{"formula": "AgHfPO5", "sg": "C2/c", "xc": "r²SCAN+D3(BJ)", "remark": "doubtful: it includes the strain energy of another functional's geometry", "heat of formation [eV/atom]": -2.56}
{"formula": "Y2SSeH2", "sg": "P-3m1", "xc": "G0W0+BSE", "n at 589 nm including e–h interaction": 2.858}